[LDA] AgCoMg2 (P4/mmm): formation energy = -0.01 eV/atom
[r²SCAN] RbCu3Se2 (P-3m1): formation energy = -0.52 eV/atom
[GGA-PBEsol] HgSSe3Zn3 (P3m1): formation energy = -0.55 eV/atom
[r²SCAN+D3(BJ)-ATM] BiAs3S2Te4 (R3m): formation energy = -0.06 eV/atom
[HSE06] Al7Ru (Cmmm) (remark: doubtful: it includes the strain energy of another functional's geometry): formation energy = -0.22 eV/atom
[GGA-PBEsol] BaSrBi2S5 (Cm): formation energy = -1.14 eV/atom
[r²SCAN] La4O3Se (Pm-3m): formation energy = -2.56 eV/atom
[GGA-PBEsol] As3GaIn3N (Amm2): formation energy = 0.04 eV/atom
[rev-vdW-DF2] YNbSn (P4/nmm): formation energy = -0.48 eV/atom
[HSE06] Sr2ZnGa3 (Pmm2) (remark: doubtful: it includes the strain energy of another functional's geometry): formation energy = -0.43 eV/atom
[r²SCAN] CSi5Sn2 (Cmm2): formation energy = 0.35 eV/atom
[LDA] Al2As4BGa (P3m1): formation energy = -0.14 eV/atom
[LDA] Mg3HgZn2Te6 (P3m1): formation energy = -0.55 eV/atom
[LDA] Ba2Ge3Mn4Pb (Amm2) (remark: doubtful: it includes the strain energy of another functional's geometry): formation energy = -0.09 eV/atom
[HSE06] Cl5Na2OW (I4mm): formation energy = -1.43 eV/atom
[LDA] AlTi2W (P4_2/mmc) (remark: doubtful: it includes the strain energy of another functional's geometry): formation energy = -0.16 eV/atom